DFT results

Calculations on the (110) facet of cubic GaN (11.3 Å film) with BLYP (remark: doubtful: it includes the strain energy of another functional's geometry) yield a surface energy of 1.52 J/m2.

Calculations on TeSe3 (Im-3m) with PET-OMAD-S (machine-learned potential) yield a shear modulus (Hill average) of 20.08 GPa and a Young's modulus (Hill average) of 55.21 GPa.

With rev-vdW-DF2, we obtain for a sheet of 3R-NbS2 (R3m) (2 layers) a cleavage energy of 0.41 J/m2.

With PBEsol, we obtain for As(Ge) in Co3Ti3Ge2Si (P-62m, No. 189) (16.7% As) a lattice constant a of 6.071 Å, a lattice constant c of 3.657 Å, a mean distance from the doped site to its 9 nearest neighbours of 2.506 Å and a change in volume per atom of -0.128 %.

Calculations on the (001) facet of fcc Co (8.8 Å film) with PBE yield a density of states within about 0.2 eV of the Fermi level of 1.193 states/eV per atom, a spin polarisation near the Fermi level of -75.31 % and a largest spin moment on one atom of 1.840 μB.

Calculations on Nb2Hf2C2PN (I4/mmm, No. 139) with PET-OMat-S (machine-learned potential) yield a shear modulus (Hill average) of 128.9 GPa, a Young's modulus (Hill average) of 325.5 GPa, a highest zone-centre vibration of the computed cell of 596.4 cm⁻¹, a Poisson's ratio (Hill average) of 0.263, a longitudinal speed of sound in a polycrystal of 6.449 km/s and a transverse speed of sound in a polycrystal of 3.658 km/s.

With PBE, we obtain for PdPt5Ge3 (Amm2) (remark: doubtful: it includes the strain energy of another functional's geometry) a formation energy of -0.33 eV/atom.

Calculations on Ni4MoW (C2/m, No. 12) with PBEsol yield a shortest distance between two atoms of 2.521 Å.